{"compound": "WS2", "space_group": "P63/mmc", "method": "vdW-DF-cx", "lowest optical phonon frequency at Γ (imaginary shown as negative) [cm^-1]": 26.79}
{"compound": "GeSO3", "space_group": "P21/m", "method": "r2SCAN", "lowest optical phonon frequency at Γ (imaginary shown as negative) [cm^-1]": 69.72}
{"compound": "InAuTe2", "space_group": "R-3m", "method": "PBEsol", "lowest optical phonon frequency at Γ (imaginary shown as negative) [cm^-1]": 51.51}
{"compound": "ordered In0.5Ga0.5AlSe3", "space_group": "R3", "method": "MACE-MPA-0+D3(BJ) (machine-learned potential)", "lowest optical phonon frequency at Γ (imaginary shown as negative) [cm^-1]": 58.89}